Computed values

Q: What does r2SCAN+rVV10 give for MgSrSCl2 [P2/m, No. 10]?
A: The density is 2.918 g/cc, the ⟨dNN⟩ is 2.640 Å, the a is 7.034 Å, the lattice parameter b is 3.938 Å, the c is 9.317 Å and the conventional-cell β is 108.6 degrees.

Q: What does r²SCAN give for AlCuNi [Imma, No. 74]?
A: The density is 6.664 g/cc, the ⟨dNN⟩ is 2.437 Å, the a is 4.594 Å, the lattice parameter b is 5.070 Å, the c is 6.385 Å and the average Ni-site bond length (16 nearest neighbors) is 2.804 Å.

Task: estimate the r²SCAN result for Al2In2As3Sb [Fmm2, No. 42].
Answer: density 4.835 g/cc, ⟨dNN⟩ 2.542 Å, a 8.461 Å, lattice parameter b 8.514 Å, c 12.02 Å and average Al-site bond length (4 nearest neighbors) 2.532 Å

Q: What does r²SCAN give for Nb5Co2 [I4/mmm]?
A: The density is 8.754 g/cc, the ⟨dNN⟩ is 2.660 Å, the a is 3.218 Å, the c is 21.34 Å and the average Co-site bond length (14 nearest neighbors) is 2.818 Å.

Q: What does rev-vdW-DF2 give for V2TaS3Se3 [Cm, No. 8]?
A: The density is 5.880 g/cc, the ⟨dNN⟩ is 2.434 Å, the a is 12.48 Å, the lattice parameter b is 3.301 Å, the c is 9.748 Å and the conventional-cell β is 120.0 degrees.

Task: estimate the r²SCAN result for Rh4Ni2Pd3 [Immm].
Answer: density 11.44 g/cc, ⟨dNN⟩ 2.631 Å, a 3.756 Å, lattice parameter b 8.053 Å, c 8.144 Å and average Rh-site bond length (12 nearest neighbors) 2.685 Å

Task: estimate the r²SCAN result for CrHfTi [Imma, No. 74].
Answer: density 9.309 g/cc, ⟨dNN⟩ 2.653 Å, a 4.934 Å, lattice parameter b 5.638 Å, c 7.139 Å and average Hf-site bond length (16 nearest neighbors) 3.091 Å

Q: What does rVV10 give for β-oxygen [R-3m, No. 166]?
A: The density is 1.504 g/cc and the smallest separation between any oxygen atom and another atom is 1.229 Å.
Measurements on it find a density of 1.495 g/cm³ (β, crystallographic).

Task: estimate the GGA-PBEsol result for Ni4PdCo2Ru [P-4m2, No. 115].
Answer: density 10.29 g/cc, ⟨dNN⟩ 2.494 Å, a 3.570 Å, c 7.094 Å and average Ru-site bond length (12 nearest neighbors) 2.498 Å

Task: estimate the GGA-PBEsol result for CoCs5SeO2 [P4/mmm, No. 123].
Answer: density 4.401 g/cc, ⟨dNN⟩ 2.633 Å, a 5.820 Å, c 9.295 Å and average Cs-site bond length (2 nearest neighbors) 2.938 Å

Q: What does HSE give for SnSi4O9 [C2]?
A: The density is 3.987 g/cc, the ⟨dNN⟩ is 1.674 Å, the a is 7.081 Å, the lattice parameter b is 11.11 Å, the c is 4.351 Å and the conventional-cell β is 114.1 degrees.

Q: What does r²SCAN give for Pt2TeSe [P4/mmm, No. 123]?
A: The density is 12.49 g/cc, the ⟨dNN⟩ is 2.696 Å, the a is 3.837 Å, the c is 5.391 Å and the average Te-site bond length (6 nearest neighbors) is 2.707 Å.